Computed values

Q: What does r2SCAN+rVV10 give for vanadium monotelluride [No. 129]?
A: The E_f is -0.3 eV/atom.

Task: estimate the HSE06 result for zinc tantalate [No. 60].
Answer: E_f -2.6 eV/atom

Q: What does r2SCAN+rVV10 give for GaAlTe2 [No. 36]?
A: The E_f is -0.4 eV/atom.

Q: What does r2SCAN+U+rVV10 give for Cu3Si4O10(OH)2 [No. 2]?
A: The E_f is -2.1 eV/atom.

Task: estimate the HSE06 result for Li12Nb2Sb2O15(O2) [No. 8].
Answer: E_f -2.1 eV/atom

Q: What does r2SCAN give for Pr2PdSnO7 [No. 74]?
A: The E_f is -2.4 eV/atom.

Q: What does HSE06 give for indium nitride?
A: The E_f is 0.1 eV/atom.
As measured, it has a formation enthalpy of -4.2 kcal/mol (298 K).

Task: estimate the r2SCAN result for LiCuZnAl2Se2S3 [C2221].
Answer: E_f -1.0 eV/atom

Task: estimate the r2SCAN+U result for FeOF [P2/m].
Answer: E_f -2.1 eV/atom

Q: What does PBEsol give for Li2Hf5B8 [P-3m1]?
A: The E_f is -0.8 eV/atom.

Task: estimate the r2SCAN result for K3Bi7O9Se3 [P63].
Answer: E_f -1.2 eV/atom

Q: What does r2SCAN give for CuInPb2 [No. 63]?
A: The E_f is 0.0 eV/atom.

Task: estimate the r2SCAN+rVV10 result for RbKAgSeCl [No. 36].
Answer: E_f -1.4 eV/atom

Task: estimate the r2SCAN result for Sc2SbSe [No. 194].
Answer: E_f -1.5 eV/atom

Q: What does r2SCAN+D4 give for Sc2HfC2Bi2 [No. 166]?
A: The E_f is -0.7 eV/atom.

Q: What does HSEsol give for Cs2PdTe2 [No. 12]?
A: The E_f is -1.0 eV/atom.

Q: What does r2SCAN give for BaAgCuSiSe4 [No. 82]?
A: The E_f is -0.9 eV/atom.

Q: What does r2SCAN give for ZnRe2N4 [No. 44]?
A: The E_f is -0.1 eV/atom.

Task: estimate the HSE06+D3 result for BaIn2SiSe6 [I422].
Answer: E_f -0.9 eV/atom

Task: estimate the r2SCAN+rVV10 result for BaHgS2 [No. 140].
Answer: E_f -1.4 eV/atom

Q: What does r2SCAN give for Zn19S18 [No. 156]?
A: The E_f is -0.9 eV/atom.

Task: estimate the r2SCAN+rVV10 result for Ga2AlS4 [No. 194] (without spin polarization).
Answer: E_f -0.9 eV/atom

Task: estimate the r2SCAN+U+rVV10 result for Ni(BF4)F [Pnma].
Answer: E_f -2.7 eV/atom

Task: estimate the r2SCAN result for Ta3VC4 [No. 166].
Answer: E_f -0.6 eV/atom